Calculated properties

Calculations on a neutral Sn vacancy (site 2 of 6) in CdSn6ZnO8 (Pm) (32-atom cell, from the pure elements) with SevenNet-0 (machine-learned potential) (remark: doubtful: it includes the strain energy of another functional's geometry) yield a defect formation enthalpy ΔHf of 0.99 eV.

With r2SCAN+D3(BJ)-ATM+SOC, we obtain for a neutral Ta vacancy (site 1 of 2) in HfTa4VC4 (R-3m) (40-atom cell, from the pure elements) (remark: doubtful: it includes the strain energy of another functional's geometry) a defect formation enthalpy ΔHf of 5.92 eV.

Calculations on the neutral point defect V_N (next to 3 Al and 1 Sc) in ScAlN2 (#160) (32-atom simulation cell, with respect to the elemental phases) with SevenNet-l3i5 (machine-learned potential) yield a defect formation enthalpy ΔHf of 4.92 eV.

With WC, we obtain for the neutral point defect V_O (next to 1 Mo) in La2GeMoO8 (#82) (24-atom simulation cell, with respect to the elemental phases) (remark: doubtful: it includes the strain energy of another functional's geometry) a defect formation enthalpy ΔHf of 5.12 eV.